Zn4B6O13 (space group I-43m), at 300 K by r2SCAN -> ω at 50% κ_ph accumulation (100 nm grains) 105 cm^-1, ω at 90% κ_ph accumulation (100 nm grains) 534 cm^-1
Cu2(PO4)(OH) (space group P2_1/c), at 300 K by r2SCAN -> ω at 50% κ_ph accumulation (100 nm grains) 66 cm^-1, ω at 90% κ_ph accumulation (100 nm grains) 336 cm^-1
MgCN2 (space group P6_3/mmc), at 300 K by r2SCAN -> ω at 50% κ_ph accumulation (100 nm grains) 177 cm^-1, ω at 90% κ_ph accumulation (100 nm grains) 292 cm^-1
alpha-Cu2P2O7 (space group C2/c), at 300 K by r2SCAN -> ω at 50% κ_ph accumulation (100 nm grains) 96 cm^-1, ω at 90% κ_ph accumulation (100 nm grains) 275 cm^-1
YCu7O12 (space group Im-3), at 300 K by r2SCAN -> ω at 50% κ_ph accumulation (100 nm grains) 96 cm^-1, ω at 90% κ_ph accumulation (100 nm grains) 276 cm^-1
BiMnIn2S6 (space group P21/m), at 300 K by r²SCAN+rVV10 -> ω at 50% κ_ph accumulation (100 nm grains) 42 cm^-1, ω at 90% κ_ph accumulation (100 nm grains) 151 cm^-1
MoO(SO4) (space group P-1), at 300 K by r²SCAN+U -> ω at 50% κ_ph accumulation (100 nm grains) 72 cm^-1, ω at 90% κ_ph accumulation (100 nm grains) 215 cm^-1
Si-III, at 300 K by r2SCAN -> ω at 50% κ_ph accumulation (100 nm grains) 139 cm^-1, ω at 90% κ_ph accumulation (100 nm grains) 321 cm^-1
o-P2O5, at 300 K by r2SCAN -> ω at 50% κ_ph accumulation (100 nm grains) 152 cm^-1, ω at 90% κ_ph accumulation (100 nm grains) 434 cm^-1
CdS2O7 (space group P2_1/c), at 300 K by r2SCAN -> ω at 50% κ_ph accumulation (100 nm grains) 38 cm^-1, ω at 90% κ_ph accumulation (100 nm grains) 150 cm^-1
Ag6GeO4(SO4) (space group I41/amd), at 300 K by r2SCAN -> ω at 90% κ_ph accumulation (100 nm grains) 183 cm^-1
SrGa2B2O7 (space group Cmcm), at 300 K by r2SCAN -> ω at 50% κ_ph accumulation (100 nm grains) 84 cm^-1
Zn4P6N12S (space group I-43m), at 600 K by r2SCAN -> ω at 50% κ_ph accumulation (100 nm grains) 87 cm^-1, ω at 90% κ_ph accumulation (100 nm grains) 476 cm^-1
Er(OH)2Cl (space group P2_1/m), at 300 K by r²SCAN+rVV10 -> ω at 90% κ_ph accumulation (100 nm grains) 200 cm^-1
Co4B6O13 (space group I-43m), at 300 K by r²SCAN+U -> ω at 50% κ_ph accumulation (100 nm grains) 116 cm^-1, ω at 90% κ_ph accumulation (100 nm grains) 502 cm^-1
K2Pd(SO4)2 (space group P-1), at 300 K by r2SCAN -> ω at 50% κ_ph accumulation (100 nm grains) 48 cm^-1
LaCu3Fe4O12 (space group Im-3), at 600 K by r²SCAN+U -> ω at 50% κ_ph accumulation (100 nm grains) 89 cm^-1, ω at 90% κ_ph accumulation (100 nm grains) 237 cm^-1
C4H4Li2O6 (space group Cc), at 300 K by r²SCAN+rVV10 -> ω at 50% κ_ph accumulation (100 nm grains) 70 cm^-1
K2LiVO4 (space group C2/m), at 300 K by r2SCAN -> ω at 90% κ_ph accumulation (100 nm grains) 204 cm^-1
SrCuSi4O10 (space group P4/ncc), at 300 K by r2SCAN -> ω at 50% κ_ph accumulation (100 nm grains) 101 cm^-1
SrB5O7F3 (space group Cmc2_1), at 600 K by r2SCAN -> ω at 50% κ_ph accumulation (100 nm grains) 90 cm^-1
RbZnBe3F9 (space group P-6c2), at 300 K by r2SCAN -> ω at 50% κ_ph accumulation (100 nm grains) 55 cm^-1
Y2Mo3O12 (space group Pba2), at 300 K by r2SCAN -> ω at 90% κ_ph accumulation (100 nm grains) 236 cm^-1
NaYRuH6 (space group F-43m), at 600 K by r2SCAN -> ω at 90% κ_ph accumulation (100 nm grains) 179 cm^-1
LuNbO4 (space group C2/m), at 600 K by r2SCAN -> ω at 50% κ_ph accumulation (100 nm grains) 92 cm^-1, ω at 90% κ_ph accumulation (100 nm grains) 577 cm^-1
La(H2PO2)3 (space group P-1), at 300 K by r2SCAN -> ω at 90% κ_ph accumulation (100 nm grains) 120 cm^-1
Y2Co(SO4)2(TeO3)2 (space group P-1), at 300 K by r²SCAN+U -> ω at 90% κ_ph accumulation (100 nm grains) 222 cm^-1
Ca5(PO4)3F (space group P6_3/m), at 300 K by r2SCAN -> ω at 90% κ_ph accumulation (100 nm grains) 253 cm^-1
SrSO4 (space group P6_422), at 300 K by r2SCAN -> ω at 50% κ_ph accumulation (100 nm grains) 62 cm^-1
Ba2BN2F (space group Pnma), at 300 K by r2SCAN -> ω at 50% κ_ph accumulation (100 nm grains) 44 cm^-1
Nd3Au3Sb4 (space group I-43d), at 300 K by r²SCAN+rVV10 -> ω at 50% κ_ph accumulation (100 nm grains) 35 cm^-1, ω at 90% κ_ph accumulation (100 nm grains) 95 cm^-1
alpha-Zr(SO4)2, at 300 K by r2SCAN -> ω at 50% κ_ph accumulation (100 nm grains) 92 cm^-1